We ran r²SCAN+rVV10 on churchite-(Y) (YPO4·2H2O) and found that its yttrium 4d occupation number per atom is 1.1, its band center ε_4d − E_VBM of occupied Y states is -3.01 eV, its hydrogen 1s occupation number per atom is 0.4, its band center ε_1s − E_VBM of occupied H states is -6.45 eV, its phosphorus 3p occupation number per atom is 1.0 and its band center ε_3p − E_VBM of occupied P states is -4.52 eV.
When tetragonal CaScAs (space group P4/nmm) is calculated with r²SCAN (remark: With all its spins parallel, the crystal lies 9.7 meV per spin above this order in r2SCAN, which is far more than in the model. So its spins don't follow the model, and none of these values can be relied on), the mean Sc spin moment together with the spin it induces in its surroundings is 0.51 μB.